With r2SCAN+rVV10, we obtain for GaAgTe2 in I-42d, tetragonal a density of 5.95 g/cm³, an energy above competing phases of -27 meV/atom and a cohesive energy of 3.09 eV/atom. In experiments on it, the density is 6.05 g/cm³ (chalcopyrite, X-ray) and the cohesive energy is 2.81 eV per atom (heat of atomization). Calculations on Bi4ZnPr2 in P-4m2, tetragonal with DFT-r2SCAN yield a density of 9.28 g/cm³, an energy above competing phases of 16 meV/atom and a states at Fermi level of 0.31 per eV per atom. Calculations on Pd3Tl2S2 in R-3m with r2SCAN+rVV10 yield a density of 9.52 g/cm³, an energy above competing phases of -28 meV/atom, a cohesive energy of 3.86 eV/atom and a states at Fermi level of 0.47 per eV per atom. With DFT-r2SCAN, we obtain for Cr4SiS8 in F-43m a density of 3.41 g/cm³, an energy above competing phases of 47 meV/atom and a cohesive energy of 4.18 eV/atom. With DFT-r2SCAN, we obtain for defect chalcopyrite HgGa2Se4 in I-4 a density of 5.95 g/cm³, an energy above competing phases of -31 meV/atom and a cohesive energy of 2.93 eV/atom. Measurements on it find a density of 6.18 g/cm³ (defect chalcopyrite). Calculations on Zn3Ni2Ca in P6/mmm, hexagonal with DFT-r2SCAN yield a density of 6.37 g/cm³, an energy above competing phases of -37 meV/atom, a cohesive energy of 2.94 eV/atom and a states at Fermi level of 0.50 per eV per atom. With DFT-r2SCAN, we obtain for Zn4MgS5 in P3m1, trigonal a density of 3.67 g/cm³, an energy above competing phases of 16 meV/atom and a cohesive energy of 3.33 eV/atom. With DFT-r2SCAN, we obtain for Gd2Si2O7 in Pnma a density of 5.51 g/cm³, an energy above competing phases of -22 meV/atom and a cohesive energy of 6.83 eV/atom. When Gd2Si2O7 (phase not stated) is measured, the density is 5.34 g/cm³. Calculations on MoSnO4 in I4_1md, tetragonal with DFT-r2SCAN yield a density of 6.54 g/cm³, an energy above competing phases of 70 meV/atom, a cohesive energy of 5.27 eV/atom and a states at Fermi level of 0.12 per eV per atom. With DFT-r2SCAN, we obtain for MgCa3Te4 in Cmmm, orthorhombic a density of 4.39 g/cm³, an energy above competing phases of 39 meV/atom and a cohesive energy of 3.80 eV/atom. With DFT-r2SCAN, we obtain for cubic CaGeO3 perovskite in Pm-3m a density of 5.13 g/cm³, an energy above competing phases of 113 meV/atom and a cohesive energy of 5.32 eV/atom. Experimentally, CaGeO3 (perovskite, Pnma) has a density of 5.17 g/cm³. Calculations on ZnCaGe in P6_3/mmc, hexagonal with DFT-r2SCAN yield a density of 4.57 g/cm³, an energy above competing phases of -71 meV/atom, a cohesive energy of 3.10 eV/atom and a states at Fermi level of 0.09 per eV per atom.